First-principles data

| formula | symmetry | system | method | remark | result |
|---|---|---|---|---|---|
| t-ZrO2 | - | C_O | DD-RSH-CAM | an unsure finite-size correction | trap level E_t − E_v (6+/2−) 4.11 eV; trap depth E_c − E_t (6+/2−) 2.56 eV |
| α-Si3N4 | P31c | interstitial Al | HSE | a lower state may be missing; the host's gap may be too narrow; this method missed its lab check | trap level E_t − E_v (3+/2+) 1.88 eV; trap depth E_c − E_t (3+/2+) 4.26 eV |
| 2H-MoSe2 | - | As_i | G0W0@r²SCAN + r²SCAN+rVV10 relaxation energies | a lower state may be missing; a charge may not be stable; not converged with the cell's size; not checked against measurements | trap level E_t − E_v (3+/2+) -0.10 eV |
| Mo on Zr's site in free-standing monolayer 1T-ZrSe2 | - | - | HSE | such values missed their lab check | trap level E_t − E_v (0/1−) 0.30 eV; trap depth E_c − E_t (0/1−) 0.91 eV; absolute (0/-1) transition level (vacuum level = 0) -5.88 eV |
| bixbyite In2O3 | Ia-3 | C on In's site, on the 24d site with 6 O neighbours at a mean 2.19 Å | DD-RSH-CAM + a hydrogenic model with r²SCAN's band mass | the host's gap may be too wide; this method missed its lab check | trap level E_t − E_v (1+/0) 3.65 eV; trap depth E_c − E_t (1+/0) 0.03 eV |
| wurtzite GaN | - | Ga_N, spin state with total moment 2 μB for defect charge 0 and 1 μB for defect charge -1 | DD-r²SCAN | - | trap level E_t − E_v (0/1−) 2.88 eV; trap depth E_c − E_t (0/1−) 0.81 eV |
| Mo_ad on the Se-terminated surface of free-standing monolayer MoSSe (Janus 2H) | - | - | r²SCAN+rVV10 | the carrier is lower when delocalised; the same atoms are lower as another defect; such values missed their lab check | trap level E_t − E_v (0/1−) 2.04 eV; trap depth E_c − E_t (0/1−) -0.37 eV; absolute (0/-1) transition level (vacuum level = 0) -3.84 eV |
| interstitial O in amorphous In-Ga-Zn oxide (In:Ga:Zn = 3:1:2) | - | at a site where it rests at charge 0 as a peroxide ion, with O bonded to Zn at 2.02 Å, and O bonded to Zn at 1.93 Å, Ga at 1.98 Å, In at 2.39 Å | r²SCAN | a learned potential made the glass; not checked against measurements, and a related check on crystals missed; one site in one model | trap level E_t − E_v (0/2−) 0.44 eV |
| baddeleyite-type HfO2 | - | W_i | DD-RSH-CAM | a lower state may be missing; spin-orbit coupling matters here, and is left out; less sure for a partly filled d or f shell; this method missed its lab check | trap level E_t − E_v (3+/2+) 3.89 eV; trap depth E_c − E_t (3+/2+) 2.89 eV; trap level E_t − E_v (2+/1+) 4.51 eV; trap depth E_c − E_t (2+/1+) 2.28 eV; trap level E_t − E_v (1+/0) 5.25 eV; trap depth E_c − E_t (1+/0) 1.54 eV |
| β-Ga2O3 | C2/m | Li_Ga–Li_Ga pair, lowest formation energy configuration for each q | DD-r²SCAN | the pair may not be bound; its two charges lie on unlike sites or axes; not checked against measurements | trap level E_t − E_v (1−/3−) 2.69 eV; pressure coefficient of ε(-1/-3) − E_V -3 meV/GPa; linear pressure coefficient of E_CBM − ε(-1/-3) 48 meV/GPa |
| Au-for-S substitution in a freestanding 1T-phase SnS2 monolayer | - | - | r²SCAN+rVV10 | depends on the cell's size; such values missed their lab check | trap level E_t − E_v (0/1−) 2.17 eV; trap depth E_c − E_t (0/1−) -0.21 eV; absolute (0/-1) transition level (vacuum level = 0) -4.95 eV |
| 3C-SiC | - | Gd_C | r²SCAN with HSE06 band edges | a lower state may be missing; a charge may not be stable; this method missed its lab check; 4f levels left out | trap level E_t − E_v (2+/1+) 1.74 eV; trap depth E_c − E_t (2+/1+) 0.49 eV; trap level E_t − E_v (1+/0) 1.90 eV; trap depth E_c − E_t (1+/0) 0.32 eV |
| adatom of H on free-standing monolayer WS2 (2H) under 2% biaxial compression | - | - | HSE | such values missed their lab check | trap level E_t − E_v (0/1−) 2.06 eV; trap depth E_c − E_t (0/1−) 0.49 eV; absolute (0/-1) transition level (vacuum level = 0) -3.97 eV |
| interstitial Ru in amorphous SiBCN containing 8% H | - | cell average, taking the minimum-energy configuration from each cell | DD-PBE0 on r²SCAN geometries | not checked against measurements; the glass is a bond-switching model; the guest binds to a flaw of the glass in some cells; charge or spin leaves the guest in some cells; this method may prefer other sites; inside a band | trap level E_t − E_v (4+/3+) -0.24 eV |
| excess Rh atom in non-crystalline Al2O3 | - | cell average, taking the minimum-energy configuration from each cell | r²SCAN | not checked against measurements; a learned potential made the glass | trap level E_t − E_v (3+/2+) 0.54 eV; trap level E_t − E_v (2+/1+) 1.44 eV; trap level E_t − E_v (1+/0) 2.50 eV; trap level E_t − E_v (0/1−) 2.92 eV |
| Si2N2O | Cmc21 | O on N's site next to a vacancy of N, in its lowest form at each charge | r²SCAN | its two charges lie on unlike sites or axes; not checked against measurements | trap level E_t − E_v (1−/2−) 4.93 eV; pressure coefficient of ε(-1/-2) − E_V 26 meV/GPa; linear pressure coefficient of E_CBM − ε(-1/-2) 40 meV/GPa |